DFT-LDA gives Sb substituting for Te (site 6 of 8) in Cd3Zn5Te8 (space group Cm) (1 in 24) (remark: doubtful: it includes the strain energy of another functional's geometry) a ΔE_sub of 1.4 eV.